DFT results

O diffusion toward the bulk at the Cu(111) surface (2.0 × 10¹⁴ O atoms/cm², migration from the most favorable site no deeper than 2.15 Å to the most favorable one 2.15–4.3 Å deep) was studied in r²SCAN+rVV10 + harmonic transition-state theory on rescaled rev-vdW-DF2 geometries and vibrations, where its log₁₀ rate constant (s⁻¹) at 200 °C equals -1.4, its log₁₀ rate constant (s⁻¹) at 300 °C equals 1.0 and its log₁₀ rate constant (s⁻¹) at 400 °C equals 2.7.

The reaction Zn-O + H2O → Zn-OH + H-O of one molecule with one Zn-O bond in amorphous Zn2SiO4 (at one 2.09 Å bond picked for a low product, with the attacked Zn bonded to 4 O, and the leaving O to 1 Si and 2 Zn at angles of 97° and 137° to the bond) was studied in transition-state theory on r²SCAN+rVV10 (remark: not checked against measurements; a learned potential made the glass; the search is unsure in glasses with a metal; rough, as the saddle's unstable mode wasn't resolved; a higher saddle may lie on the way; no tunnelling or back reaction), where its log10 of the first-order rate constant in s⁻¹ at 400 °C for a molecule adjacent to the bond equals 7.6, its log10 of the reaction rate per bond in s⁻¹ at 400 °C, in equilibrium with the gas at 1 bar equals 6.8, its log10 of the first-order rate constant in s⁻¹ at 900 °C for a molecule adjacent to the bond equals 9.7 and its log10 of the reaction rate per bond in s⁻¹ at 900 °C, in equilibrium with the gas at 1 bar equals 5.8.

the gas-phase reaction AlH2(hfac) → Al(hfac) + H2 (hfac: hexafluoroacetylacetonate) was studied in transition-state theory on r²SCAN-D4//ωB97M-V with Lindemann falloff (remark: the same calculation in ωB97M-V missed its lab check on main-group rates; the program warned about an electronic state), where its log10(k/s⁻¹) at 300 °C and 100 Pa N2 equals -13.9.

Within BEEF-vdW + harmonic transition-state theory on rescaled rev-vdW-DF2 geometries and vibrations, O diffusion toward the bulk at the Al-terminated Al3Ti(110) surface (1.4 × 10¹⁴ O atoms/cm², migration from the most favorable site no deeper than 2.15 Å to the most favorable one 2.15–5 Å deep) (remark: not checked against measurements) is found to have a log₁₀ rate constant (s⁻¹) at 200 °C of 8.4, a log₁₀ rate constant (s⁻¹) at 300 °C of 9.1 and a log₁₀ rate constant (s⁻¹) at 400 °C of 9.7.